Calculated properties

A Ge-for-Zn substitution in Se1 Zn1 (+2 charge state, 1 × 10²⁰ defects per cm³, excluding phonon scattering by free carriers) was studied in HSE06 (partly with r²SCAN force constants) + T-matrix and Boltzmann transport (remark: the same calculation in r2SCAN missed its lab check on dopants that give free carriers; the defect's scattering is probably a little low; the change in the bonds probably reaches beyond the atoms calculated), where its mean phonon-defect scattering rate from the force-constant change alone (0.5 THz) equals 0.022 ns⁻¹, its mean phonon-defect scattering rate from the force-constant change alone (1 THz) equals 0.45 ns⁻¹, its mean phonon-defect scattering rate from the force-constant change alone (1.5 THz) equals 7.6 ns⁻¹, its mean phonon-defect scattering rate from the force-constant change alone (2 THz) equals 65 ns⁻¹ and its mean phonon-defect scattering rate from the force-constant change alone (3 THz) equals 42 ns⁻¹.
N on O's site in ZnInGaO4 (space group R3m) (ordered model, (3 Ga + 1 Zn)-coordinated O site, neutral, 1 unpaired electron, 1e20 defects/cm³) was studied in PBEsol (partly with r²SCAN force constants) + T-matrix and Boltzmann transport (remark: the same calculation in r2SCAN missed its lab check; leaves out scattering by the defect's spin or reorientation; the real, disordered material conducts heat much less well), where its mean phonon-defect scattering rate from the force-constant change alone (1.5 THz) equals 0.40 ns⁻¹ and its mean phonon-defect scattering rate from the force-constant change alone (3 THz) equals 15 ns⁻¹.
Within r²SCAN + T-matrix and Boltzmann transport, interstitial Fe in alpha-Al2O3 (space group R-3c) (neutral, 2 unpaired electrons, 1e20 defects/cm³) (remark: this method missed its lab check; leaves out scattering by the defect's spin or reorientation) is found to have a mean phonon-defect scattering rate from the force-constant change alone (2 THz) of 4.5 ns⁻¹, a mean phonon-defect scattering rate from the force-constant change alone (3 THz) of 31 ns⁻¹, a mean phonon-defect scattering rate from the force-constant change alone (4 THz) of 140 ns⁻¹, a mean phonon-defect scattering rate from the force-constant change alone (6 THz) of 220 ns⁻¹, a mean phonon-defect scattering rate from the force-constant change alone (8 THz) of 180 ns⁻¹ and a mean phonon-defect scattering rate from the force-constant change alone (12 THz) of 150 ns⁻¹.
Ce on Ga's site in β-Ga2O3 (space group C2/m) (octahedral Ga site, charge +1, no free-carrier scattering, 1e20 defects/cm³) was studied in HSE06 (partly with r²SCAN force constants) + T-matrix and Boltzmann transport (remark: the same calculation in r2SCAN missed its lab check on dopants that give free carriers; the defect's scattering is probably a little low), where its mean phonon-defect scattering rate from the force-constant change alone (1.5 THz) equals 3.6 ns⁻¹, its mean phonon-defect scattering rate from the force-constant change alone (2 THz) equals 43 ns⁻¹, its mean phonon-defect scattering rate from the force-constant change alone (3 THz) equals 70 ns⁻¹, its mean phonon-defect scattering rate from the force-constant change alone (4 THz) equals 96 ns⁻¹ and its mean phonon-defect scattering rate from the force-constant change alone (6 THz) equals 78 ns⁻¹.
A Cl interstitial defect in 4H-SiC (space group P6_3mc) (4H polytype, +1 charge state, defect concentration 1×10²⁰ cm⁻³, free-carrier scattering neglected) was studied in r²SCAN + T-matrix and Boltzmann transport (remark: this method missed its lab check on dopants that give free carriers; the defect's scattering is probably a little low), where its mean phonon-defect scattering rate from the force-constant change alone (2 THz) equals 0.060 ns⁻¹, its mean phonon-defect scattering rate from the force-constant change alone (3 THz) equals 0.34 ns⁻¹, its mean phonon-defect scattering rate from the force-constant change alone (4 THz) equals 1.3 ns⁻¹, its mean phonon-defect scattering rate from the force-constant change alone (6 THz) equals 11 ns⁻¹, its mean phonon-defect scattering rate from the force-constant change alone (8 THz) equals 96 ns⁻¹ and its mean phonon-defect scattering rate from the force-constant change alone (12 THz) equals 96 ns⁻¹.
A Pb-for-Zn substitution in O1 Zn1 (with 1 × 10²⁰ cm⁻³ of charge-neutral defects) was studied in HSE06 (partly with r²SCAN force constants) + T-matrix and Boltzmann transport (remark: the same calculation in r2SCAN missed its lab check), where its mean phonon-defect scattering rate from the force-constant change alone (1.5 THz) equals 20 ns⁻¹, its mean phonon-defect scattering rate from the force-constant change alone (2 THz) equals 160 ns⁻¹, its mean phonon-defect scattering rate from the force-constant change alone (3 THz) equals 46 ns⁻¹ and its mean phonon-defect scattering rate from the force-constant change alone (4 THz) equals 42 ns⁻¹.